First-principles data

Q: What does r2SCAN+rVV10 give for Cs6Hg4Cd (space group P63mc)?
A: The minimum principal-axis plasma energy ħω_p,min is 1.15 eV, the median-to-maximum ratio of the plasma frequencies along the three principal axes is 0.99, the flat-surface solar absorptance is 53 %, the light transmittance τ_v of a layer of thickness 10 nm under daylight illumination is 61 %, the localized surface plasmon resonance quality factor −ε_1/ε_2 at 633 nm is 0.14 and the reflectance R at λ = 633 nm is 35 %.

Task: estimate the r²SCAN result for Cr5B3 (space group I4/mcm) (wavelength: 430, thickness: 10).
Answer: minimum principal-axis plasma energy ħω_p,min 4.40 eV, median-to-maximum ratio of the plasma frequencies along the three principal axes 0.90, reflectance R at λ = 430 nm 53 %, localized surface plasmon resonance quality factor −ε_1/ε_2 at 430 nm 0.00, L* 77 and CIE a* 1

Task: estimate the r²SCAN result for Sr4NiZn3 (space group Pm) (wavelength: 555, thickness: 200).
Answer: minimum principal-axis plasma energy ħω_p,min 2.34 eV, median-to-maximum ratio of the plasma frequencies along the three principal axes 0.63, reflectance R at λ = 555 nm 62 %, localized surface plasmon resonance quality factor −ε_1/ε_2 at 555 nm 0.92, L* 82.9 and CIE a* 1

Task: estimate the GGA-PBEsol result for Ti3Al (space group P63/mmc) (wavelength: 633, thickness: 10).
Answer: minimum principal-axis plasma energy ħω_p,min 1.59 eV, median-to-maximum ratio of the plasma frequencies along the three principal axes 0.55, reflectance R at λ = 633 nm 58 %, localized surface plasmon resonance quality factor −ε_1/ε_2 at 633 nm 0.00, L* 80 and CIE a* 1

Task: estimate the r²SCAN result for InHf3N2 (space group P63/mmc) (wavelength: 633, thickness: 10).
Answer: minimum principal-axis plasma energy ħω_p,min 3.01 eV, median-to-maximum ratio of the plasma frequencies along the three principal axes 1, reflectance R at λ = 633 nm 62 %, localized surface plasmon resonance quality factor −ε_1/ε_2 at 633 nm 0.10, L* 82 and CIE a* -1

Q: What does r²SCAN give for Ti4NbIn3 (space group I4/mmm) (wavelength: 633, thickness: 10)?
A: The minimum principal-axis plasma energy ħω_p,min is 1.57 eV, the median-to-maximum ratio of the plasma frequencies along the three principal axes is 1, the reflectance R at λ = 633 nm is 57 %, the localized surface plasmon resonance quality factor −ε_1/ε_2 at 633 nm is 0.00, the L* is 80 and the CIE a* is -2.

Task: estimate the GGA-PBEsol result for Tb2Co3Ge5 (space group Ibam) (wavelength: 633, thickness: 10).
Answer: minimum principal-axis plasma energy ħω_p,min 2.30 eV, median-to-maximum ratio of the plasma frequencies along the three principal axes 0.92, reflectance R at λ = 633 nm 45 %, localized surface plasmon resonance quality factor −ε_1/ε_2 at 633 nm 0.00, L* 74 and CIE a* -2

Q: What does r²SCAN give for CsNa6Hg4 (space group P4/mmm)?
A: The minimum principal-axis plasma energy ħω_p,min is 2.45 eV, the median-to-maximum ratio of the plasma frequencies along the three principal axes is 0.80, the flat-surface solar absorptance is 43 %, the light transmittance τ_v of a layer of thickness 10 nm under daylight illumination is 59 %, the localized surface plasmon resonance quality factor −ε_1/ε_2 at 350 nm is 0.27 and the reflectance R at λ = 350 nm is 38 %.

Q: What does r²SCAN give for delta-AuSn (wavelength: 1550, thickness: 10)?
A: The minimum principal-axis plasma energy ħω_p,min is 7.15 eV, the median-to-maximum ratio of the plasma frequencies along the three principal axes is 1, the reflectance R at λ = 1550 nm is 82 %, the localized surface plasmon resonance quality factor −ε_1/ε_2 at 1550 nm is 0.94, the L* is 92 and the CIE a* is -2.

Task: estimate the r2SCAN+rVV10 result for PbLa2O2 (space group I4/mmm).
Answer: minimum principal-axis plasma energy ħω_p,min 0.60 eV, median-to-maximum ratio of the plasma frequencies along the three principal axes 1, flat-surface solar absorptance 50 %, light transmittance τ_v of a layer of thickness 10 nm under daylight illumination 85 %, localized surface plasmon resonance quality factor −ε_1/ε_2 at 633 nm 0.00 and reflectance R at λ = 633 nm 37 %

Task: estimate the r²SCAN result for Sc3SeS2 (space group P-3m1).
Answer: minimum principal-axis plasma energy ħω_p,min 4.64 eV, median-to-maximum ratio of the plasma frequencies along the three principal axes 1, flat-surface solar absorptance 31 %, light transmittance τ_v of a layer of thickness 200 nm under daylight illumination 0.00 %, localized surface plasmon resonance quality factor −ε_1/ε_2 at 555 nm 1.62 and reflectance R at λ = 555 nm 64 %

Q: What does r²SCAN give for inverse perovskite Er3InN?
A: The minimum principal-axis plasma energy ħω_p,min is 3.33 eV, the median-to-maximum ratio of the plasma frequencies along the three principal axes is 1, the flat-surface solar absorptance is 52 %, the light transmittance τ_v of a layer of thickness 200 nm under daylight illumination is 0.00 %, the localized surface plasmon resonance quality factor −ε_1/ε_2 at 555 nm is 0.00 and the reflectance R at λ = 555 nm is 54 %.

Q: What does r²SCAN give for Nd2Zn6Ge3 (space group P-62m) (wavelength: 918, thickness: 10)?
A: The minimum principal-axis plasma energy ħω_p,min is 1.69 eV, the median-to-maximum ratio of the plasma frequencies along the three principal axes is 0.78, the reflectance R at λ = 918 nm is 54 %, the localized surface plasmon resonance quality factor −ε_1/ε_2 at 918 nm is 0.00, the L* is 82 and the CIE a* is -2.

Task: estimate the r²SCAN result for ScHf2N3 (space group C2/m).
Answer: minimum principal-axis plasma energy ħω_p,min 6.74 eV, median-to-maximum ratio of the plasma frequencies along the three principal axes 0.97, flat-surface solar absorptance 16 %, light transmittance τ_v of a layer of thickness 10 nm under daylight illumination 81 %, localized surface plasmon resonance quality factor −ε_1/ε_2 at 633 nm 9.09 and reflectance R at λ = 633 nm 94 %

Task: estimate the r²SCAN result for ScRu6P4 (space group P-6m2) (wavelength: 633, thickness: 10).
Answer: minimum principal-axis plasma energy ħω_p,min 2.06 eV, median-to-maximum ratio of the plasma frequencies along the three principal axes 0.47, reflectance R at λ = 633 nm 52 %, localized surface plasmon resonance quality factor −ε_1/ε_2 at 633 nm 0.00, L* 78 and CIE a* 0.00

Q: What does GGA-PBEsol give for NdAuGa3 (space group I4mm) (wavelength: 300, thickness: 10)?
A: The minimum principal-axis plasma energy ħω_p,min is 3.93 eV, the median-to-maximum ratio of the plasma frequencies along the three principal axes is 1, the reflectance R at λ = 300 nm is 62 %, the localized surface plasmon resonance quality factor −ε_1/ε_2 at 300 nm is 0.71, the L* is 83 and the CIE a* is 0.00.

Task: estimate the r²SCAN result for LiNd2S3 (space group C2/m).
Answer: minimum principal-axis plasma energy ħω_p,min 3.52 eV, median-to-maximum ratio of the plasma frequencies along the three principal axes 0.99, flat-surface solar absorptance 65 %, light transmittance τ_v of a layer of thickness 10 nm under daylight illumination 91 %, localized surface plasmon resonance quality factor −ε_1/ε_2 at 633 nm 0.00 and reflectance R at λ = 633 nm 5 %

Q: What does r²SCAN give for K5(CN2)3 (space group Im-3m)?
A: The minimum principal-axis plasma energy ħω_p,min is 0.90 eV, the median-to-maximum ratio of the plasma frequencies along the three principal axes is 1, the flat-surface solar absorptance is 90 %, the light transmittance τ_v of a layer of thickness 10 nm under daylight illumination is 99 %, the localized surface plasmon resonance quality factor −ε_1/ε_2 at 800 nm is 0.00 and the reflectance R at λ = 800 nm is 4 %.

Q: What does r²SCAN give for In3Se4 (space group R-3m) (wavelength: 633, thickness: 10)?
A: The minimum principal-axis plasma energy ħω_p,min is 1.02 eV, the median-to-maximum ratio of the plasma frequencies along the three principal axes is 1, the optical transmission window width above the lowest-energy plasmon is 0.00 eV, the reflectance R at λ = 633 nm is 21 %, the localized surface plasmon resonance quality factor −ε_1/ε_2 at 633 nm is 0.00 and the L* is 58.

Task: estimate the GGA-PBEsol result for TbTe (space group Fm-3m) (wavelength: 532, thickness: 10).
Answer: minimum principal-axis plasma energy ħω_p,min 5.99 eV, median-to-maximum ratio of the plasma frequencies along the three principal axes 1, reflectance R at λ = 532 nm 17 %, localized surface plasmon resonance quality factor −ε_1/ε_2 at 532 nm 0.00, L* 54 and CIE a* 18

Q: What does r²SCAN give for La5Se7 (space group C2/m)?
A: The minimum principal-axis plasma energy ħω_p,min is 0.85 eV, the median-to-maximum ratio of the plasma frequencies along the three principal axes is 0.50, the flat-surface solar absorptance is 77 %, the light transmittance τ_v of a layer of thickness 10 nm under daylight illumination is 80 %, the localized surface plasmon resonance quality factor −ε_1/ε_2 at 633 nm is 0.00 and the reflectance R at λ = 633 nm is 20 %.

Task: estimate the r²SCAN result for pyrochlore Y2Mo2O7.
Answer: minimum principal-axis plasma energy ħω_p,min 1.50 eV, median-to-maximum ratio of the plasma frequencies along the three principal axes 1, flat-surface solar absorptance 80 %, light transmittance τ_v of a layer of thickness 10 nm under daylight illumination 97 %, localized surface plasmon resonance quality factor −ε_1/ε_2 at 633 nm 0.00 and reflectance R at λ = 633 nm 8 %

Task: estimate the r²SCAN result for NiInSb (space group F-43m) (wavelength: 633, thickness: 10).
Answer: minimum principal-axis plasma energy ħω_p,min 5.13 eV, median-to-maximum ratio of the plasma frequencies along the three principal axes 1, reflectance R at λ = 633 nm 56 %, localized surface plasmon resonance quality factor −ε_1/ε_2 at 633 nm 0.00, L* 84 and CIE a* -7

Q: What does r2SCAN+rVV10 give for Ba4SnSb (space group I41/amd)?
A: The minimum principal-axis plasma energy ħω_p,min is 1.83 eV, the median-to-maximum ratio of the plasma frequencies along the three principal axes is 1, the flat-surface solar absorptance is 68 %, the light transmittance τ_v of a layer of thickness 200 nm under daylight illumination is 0.00 %, the localized surface plasmon resonance quality factor −ε_1/ε_2 at 555 nm is 0.00 and the reflectance R at λ = 555 nm is 34 %.